{"formula": "Nb (columbium)", "sg": "No. 229", "case": "suspended (110)-oriented film, 1.17 nm in thickness,, slab of 5 atomic layers, ordered N adlayer (6.4 atoms/nm²) on the top surface", "xc": "r2SCAN", "remark": "magnetic here, unlike the bulk, perhaps spuriously", "perpendicular offset Δz of N above the highest-lying atom of the film [angstrom]": 0.71, "d_min(N_ads–Nb) [angstrom]": 1.96}